Simulation summary

- SrLaCdIn [F-43m]: vdW-DF V/N 33.5 Å³/atom
- In<sub>4</sub>NAs<sub>3</sub> [R3m]: TM electronic DOS in a window of about ±0.2 eV centered on the Fermi energy 0.099 states/eV per atom
- Ti<sub>2</sub>MoPt [Fm-3m], in the Hf<sub>2</sub>MoPt lattice: DFT-r2SCAN nearest-neighbor distance averaged over all atoms 2.849 angstrom, average of the 8 shortest interatomic distances from the Ti site 2.849 angstrom
- WMnFeAl [F-43m], +2% (001) biaxial strain, out-of-plane dimension fixed: DFT-PBEsol electronic DOS in a window of about ±0.2 eV centered on the Fermi energy 0.267 states/eV per atom, average electron speed at the Fermi level 2.136 10⁵ m/s, total energy per atom referenced to zero strain 18.12 meV/atom, average in-plane stress (σ<sub>xx</sub> + σ<sub>yy</sub>)/2 (tensile > 0) 11.36 GPa
- NaIn<sub>2</sub>I<sub>3</sub> [Immm], (010) biaxial strain, ε = -1.5%: MACE-MPA-0 (machine-learned potential) total energy per atom referenced to zero strain 2.309 meV/atom, average in-plane stress (σ<sub>xx</sub> + σ<sub>yy</sub>)/2 (tensile > 0) -0.627 GPa
- YMgAl [Imma]: DFT-HSE06 calculated band gap 0.00 eV
- HfV<sub>2</sub>S<sub>4</sub> [Imma]: DFT-PBEsol E<sub>f</sub> -1.10 eV per atom
- ordered Hf<sub>0.75</sub>Ti<sub>0.25</sub>N [Pmmm]: r2SCAN+rVV10 V/N 11.1 Å³/atom
- GaAlB2P4 [Amm2], on the lattice of GaAlB2As4: DFT-r2SCAN calculated minimum direct band gap 1.274 eV
- In<sub>3</sub>BN<sub>3</sub>P [P3m1], (11-20) biaxial strain, ε = -2%: DFT-r2SCAN (remark: without LO-TO splitting) highest phonon wavenumber at q = 0 (without LO–TO splitting) 949 1/cm
- LaIn<sub>2</sub>BiTeS<sub>3</sub> [Pm]: r2SCAN+SOC ΔE<sub>mix</sub> vs. P2/m LaIn<sub>2</sub>BiTe<sub>4</sub> and P2/m LaIn<sub>2</sub>BiS<sub>4</sub> -20.88 meV/atom
- VPtAl<sub>2</sub> [P4/mmm]: PET-MAD-S 1.6 (machine-learned potential) (remark: without LO-TO splitting) highest phonon wavenumber at q = 0 (without LO–TO splitting) 375 1/cm
- MgRh<sub>2</sub>NiC [P4/mmm], -2.4% (110) biaxial strain, out-of-plane dimension fixed: HISS lowest zone-center optical phonon frequency (negative if imaginary) 126.7 1/cm
- Ti4CSb2N [P-3m1]: DFT-PBEsol (remark: without LO-TO splitting) highest phonon wavenumber at q = 0 (without LO–TO splitting) 608 1/cm
- Nb5Fe [P4/mmm], +1.6% biaxial strain in the (001) plane, other dimensions held: DFT-HSE06 (remark: without LO-TO splitting) highest phonon wavenumber at q = 0 (without LO–TO splitting) 227 1/cm
- CuMn<sub>2</sub>InTe<sub>4</sub> [I-42m]: DFT-PBEsol magnetic moment per atom 0.00 Bohr magnetons per atom